| compound | symmetry | case | functional | remark | energy of formation [eV] |
|---|---|---|---|---|---|
| Ga8P5As3 | R3m | neutral P vacancy (site 4 of 5), 48-atom cell, from the pure elements | OFR2 | doubtful: it includes the strain energy of another functional's geometry | 3.72 |
| Br<sub>4</sub>CaSn | C2/m, no. 12 | neutral missing calcium atom, 36-atom cell, from the pure elements | DFT-r2SCAN | doubtful: it includes the strain energy of another functional's geometry | 6.30 |
| C<sub>5</sub>Si<sub>2</sub>TiW<sub>2</sub> | R3m, no. 160 | neutral missing silicon atom (site 2 of 2), 40-atom cell, from the pure elements | DFT-r2SCAN | - | 3.64 |
| ordered Sn<sub>0.5</sub>Ge<sub>0.5</sub>Si<sub>2</sub>N<sub>4</sub> | I-4, no. 82 | neutral native silicon interstitial, 56-atom cell, from the pure elements | AM05 | doubtful: it includes the strain energy of another functional's geometry | 5.26 |
| In3Ga5Se6S2 | P3m1 | neutral S-on-Se antisite (site 1 of 6), 48-atom cell, from the pure elements | PET-OMat-S+D3(BJ) (machine-learned potential) | - | -0.34 |
| ordered MoReS<sub>2.5</sub>Te<sub>1.5</sub> | Pm, no. 6 | neutral missing tellurium atom (site 3 of 3), 48-atom cell, from the pure elements | optB88-vdW | doubtful: it includes the strain energy of another functional's geometry | 0.66 |
| Al<sub>2</sub>In<sub>2</sub>N<sub>3</sub>P | Pm, no. 6 | neutral missing phosphorus atom (next to 2 Al and 2 In), 32-atom cell, from the pure elements | DFT-HSE06 | doubtful: it includes the strain energy of another functional's geometry | 1.04 |
| Ni<sub>3</sub>Pt<sub>4</sub>Si<sub>8</sub>Ti | Pm, no. 6 | neutral nickel antisite on the platinum site (site 2 of 4), 32-atom cell, from the pure elements | optB88-vdW | doubtful: it includes the strain energy of another functional's geometry | 0.31 |
| Sc<sub>3</sub>Si<sub>5</sub> | P31m, no. 157 | neutral silicon antisite on the scandium site, 24-atom cell, Sc-rich | DFT (LDA) | doubtful: it includes the strain energy of another functional's geometry | 4.74 |
| Ir<sub>3</sub>Ti<sub>4</sub> | P-1, no. 2 | neutral missing iridium atom (site 2 of 3), 28-atom cell, Ti-rich | DFT-PBEsol | - | 0.47 |
| Ga<sub>2</sub>In<sub>4</sub>SSe<sub>5</sub> | P3m1, no. 156 | neutral missing indium atom (site 3 of 4), 36-atom cell, from the pure elements | HSE06+D3(BJ) | doubtful: it includes the strain energy of another functional's geometry | 3.11 |
| Al<sub>2</sub>BFe<sub>6</sub> | P-62m, no. 189 | neutral aluminum antisite on the iron site (13-fold site), 27-atom cell, from the pure elements | MACE-MPA-0 (machine-learned potential) | - | 0.01 |
| ordered PdTe<sub>1.25</sub>S<sub>0.75</sub> | P3m1, no. 156 | neutral missing tellurium atom (site 2 of 5), 36-atom cell, from the pure elements | DFT-HSE06 | doubtful: it includes the strain energy of another functional's geometry | 0.08 |
| La2Pt4Ga3Al | P-4m2 | neutral Pt-on-La antisite, 30-atom cell, from the pure elements | DFT-HSE06 | doubtful: it includes the strain energy of another functional's geometry | 3.19 |
| AlCrN<sub>2</sub>Ti<sub>4</sub> | P-6m2, no. 187 | neutral chromium antisite on the aluminum site, 32-atom cell, from the pure elements | DFT-r2SCAN | - | 1.60 |
| Ru2CoNi2Al5 | P4mm | neutral Ni vacancy (14-fold site), 40-atom cell, from the pure elements | DFT-r2SCAN | - | 1.61 |
| ordered PtS<sub>0.25</sub>Se<sub>1.5</sub>Te<sub>0.25</sub> | Cm, no. 8 | neutral missing selenium atom (site 4 of 6), 24-atom cell, from the pure elements | DFT-HSE06 | doubtful: it includes the strain energy of another functional's geometry | 1.75 |
| Mn<sub>2</sub>SiW | P4/mmm, no. 123 | neutral missing silicon atom, 32-atom cell, from the pure elements | r2SCAN+rVV10 | - | 4.15 |
| ordered In<sub>0.4</sub>Ga<sub>0.6</sub>Sb | I-4m2, no. 119 | neutral missing gallium atom (site 2 of 2), 30-atom cell, from the pure elements | DFT-HSE06 | doubtful: it includes the strain energy of another functional's geometry | 3.13 |
| FeMnNi<sub>12</sub>Pt<sub>2</sub> | P4/mmm, no. 123 | neutral interstitial hydrogen atom, 32-atom cell, from the pure elements | SOGGA11 | doubtful: it includes the strain energy of another functional's geometry | 0.40 |
| BaMgSi | Pnma, no. 62 | neutral missing silicon atom, 24-atom cell, from the pure elements | WC | doubtful: it includes the strain energy of another functional's geometry | 2.19 |
| Cd7ZnS8 | Imm2 | neutral Cd vacancy (site 2 of 4), 32-atom cell, from the pure elements | WC | doubtful: it includes the strain energy of another functional's geometry | 2.47 |
| C<sub>2</sub>GaSiTi<sub>4</sub> | P-6m2, no. 187 | neutral silicon antisite on the carbon site, 32-atom cell, from the pure elements | PET-OMat-S (machine-learned potential) | - | 3.73 |
| CsCu<sub>2</sub>Sc<sub>3</sub>Te<sub>6</sub> | C2/m, no. 12 | neutral scandium antisite on the tellurium site (next to 3 Cu and 2 Sc), 36-atom cell, from the pure elements | DFT-r2SCAN | doubtful | 3.43 |